Calculated properties

w-GaN:Dy with Dy at 8.33% of cation sites, stress-free, one quasi-random Ga44Dy4N48 cell, single domain by DFT-PBEsol (remark: the same calculation in r2SCAN+rVV10 missed its lab check) => piezoelectric charge constant d33 4.8 pm/V, piezoelectric charge constant d31 -2.3 pm/V, piezoelectric charge constant d15 -3.6 pm/V, thin-film piezoelectric coefficient d33,f along c, substrate-clamped 3.30 pm/V
Hf$_{0.5}$Zr$_{0.5}$O$_2$ (Pca2₁) doped with Sn at 18.8% of the cation sublattice, stress-free, one quasi-random Hf13Zr13Sn6O64 cell, single domain, axis 1 the long one and 3 along the polarization as counted from fluorite by DFT (r2SCAN) (remark: not checked against measurements; uncertain, as one strain is very soft) => piezoelectric charge constant d33 -5.9 pm/V, piezoelectric charge constant d31 -22.1 pm/V, piezoelectric charge constant d32 -0.1 pm/V, piezoelectric charge constant d15 -12.7 pm/V, piezoelectric charge constant d24 4.2 pm/V
w-AlN:Sb with Sb at 33.3% of cation sites, stress-free, one quasi-random Al32Sb16N48 cell, single domain by hybrid DFT (HSE06) (remark: the same calculation in r2SCAN+rVV10 missed its lab check; functionals disagree widely) => piezoelectric charge constant d33 2.7 pm/V, thin-film piezoelectric coefficient d33,f along c, substrate-clamped 2.41 pm/V
Yb-doped polar orthorhombic HfO$_2$ (Pca2₁) with Yb on 12.5% of cation sites and charge-compensating vacancies on 3.12% of O sites, stress-free, one quasi-random Hf28Yb4O62 cell, single domain, axis 1 the long one and 3 along the polarization as counted from fluorite by DFT (LDA) (remark: not checked against measurements) => piezoelectric charge constant d33 -1.7 pm/V, piezoelectric charge constant d31 3.6 pm/V, piezoelectric charge constant d32 -3.3 pm/V, piezoelectric charge constant d15 5.4 pm/V, piezoelectric charge constant d24 10.9 pm/V, thin-film piezoelectric coefficient d33,f along c, substrate-clamped -1.68 pm/V
ZrO$_2$ (Pca2₁) doped with Ce at 3.12% of the cation sublattice, stress-free, one quasi-random Zr31CeO64 cell, single domain, axis 1 the long one and 3 along the polarization as counted from fluorite by DFT-PBEsol (remark: not checked against measurements) => piezoelectric charge constant d33 -2.8 pm/V, piezoelectric charge constant d31 -2.2 pm/V, piezoelectric charge constant d32 -3.1 pm/V, piezoelectric charge constant d15 -2.9 pm/V, piezoelectric charge constant d24 9.7 pm/V, thin-film piezoelectric coefficient d33,f along c, substrate-clamped -4.51 pm/V
wurtzite AlN doped with B (16.7% of all cation sites), with the dopants restricted to alternating c-planes, stress-free, Al40B8N48 cell, single domain by r²SCAN+rVV10 (remark: this method missed its lab check) => piezoelectric charge constant d33 4.8 pm/V, piezoelectric charge constant d31 -1.9 pm/V, piezoelectric charge constant d15 -1.5 pm/V, thin-film piezoelectric coefficient d33,f along c, substrate-clamped 3.75 pm/V
magnesium- and zirconium-codoped wurtzite GaN, with 25% and 25% of cation sites occupied, respectively, stress-free, one quasi-random Ga24Mg12Zr12N48 cell, single domain by DFT (r2SCAN) (remark: the same calculation in r2SCAN+rVV10 missed its lab check) => piezoelectric charge constant d33 26.3 pm/V, piezoelectric charge constant d31 -9.2 pm/V, piezoelectric charge constant d15 -3.2 pm/V, thin-film piezoelectric coefficient d33,f along c, substrate-clamped 14.56 pm/V
wurtzite AlN with Mg on 8.33% of the cation sites and Ta on 4.17% of the cation sites, stress-free, one quasi-random Al42Mg4Ta2N48 cell, single domain by hybrid DFT (HSE06) (remark: the same calculation in r2SCAN+rVV10 missed its lab check) => piezoelectric charge constant d33 7.3 pm/V, piezoelectric charge constant d31 -2.8 pm/V, piezoelectric charge constant d15 -2.6 pm/V, thin-film piezoelectric coefficient d33,f along c, substrate-clamped 5.35 pm/V